Calculated properties

CeMg$_2$Ni$_9$ (R$\bar{3}$m) | DFT-r2SCAN | states at the Fermi level 0.74 per eV per atom
Hf$_2$ZnGa$_3$ (Cmmm) | DFT-r2SCAN | states at the Fermi level 0.35 per eV per atom
Ba$_5$Ca$_4$ (I4/mmm) | DFT-r2SCAN | states at the Fermi level 1.10 per eV per atom
Sc$_8$Fe$_2$Al (C2/m) | DFT-r2SCAN | states at the Fermi level 0.64 per eV per atom
ScHf$_2$ (C2/c) | DFT-r2SCAN | states at the Fermi level 0.79 per eV per atom
TiCoNiGe (F$\bar{4}$3m) | DFT-r2SCAN | states at the Fermi level 0.43 per eV per atom
Sc$_5$Ru$_4$Pt (P4/mmm) | DFT-r2SCAN | states at the Fermi level 0.50 per eV per atom
Y$_6$Ag$_5$Sn (Immm) | DFT-r2SCAN | states at the Fermi level 0.60 per eV per atom
Y$_5$Sc$_3$Se$_8$ (R$\bar{3}$m) | DFT-r2SCAN | states at the Fermi level 0.53 per eV per atom
WRh$_4$Ir$_2$ (C2/m) | DFT-r2SCAN | states at the Fermi level 0.89 per eV per atom
LaIrAuSn$_2$ (P4/nmm) | DFT-r2SCAN | states at the Fermi level 0.49 per eV per atom
Mg$_3$ScS$_4$ (I4/mmm) | DFT-r2SCAN | states at the Fermi level 0.31 per eV per atom